compound; space group; functional; result
tetragonal LaAu2InSn; #129; r2SCAN; "NN Au–Sn separation 2.63 angstrom; NN Au–In separation 2.77 angstrom; NN La–Sn separation 3.47 angstrom"
monoclinic Sc8RhAg2; #12; r2SCAN; "magnetization 0.041 T; spin polarisation at the Fermi level 39 %"
orthorhombic CaPd2Zn10; #69; r2SCAN; "real permittivity ε′ at 633 nm -19; imaginary part of the relative permittivity at 633 nm 13"
monoclinic Tl3Np2PuSe6; #12; r2SCAN+rVV10; energy separation to the next valence band of the same spin 0.09 eV
tetragonal SrRh4Ge6; #121; r2SCAN; "unscreened intraband plasma energy 2.83 eV; minimum unscreened plasma energy over polarizations 1.28 eV; lowest bulk plasmon energy 17.12 eV; solar absorptance αs (opaque) 51 %; fraction of daylight transmitted by a 10-nm-thick film 19 %; width of the energy range where the principal components of Re ε differ in sign 0.00 eV"
rhombohedral K3Ru2O6; #146; r2SCAN; "NN Ru–O separation 1.95 angstrom; NN K–O separation 2.60 angstrom"
DyPdAl; Pnma; r2SCAN; volume per atom 19.6 Å3/atom
orthorhombic La3OS3; #62; r2SCAN shifted to the HSE06 gap; "static index of refraction (electronic only) 4.20; ε∞ 17.6; real refractive index (589 nm) 1.94; birefringence in the long-wavelength limit 0.584; optical anisotropy Δn (589 nm) 0.294; direct absorption edge (α = 1 μm⁻¹) 0.42 eV"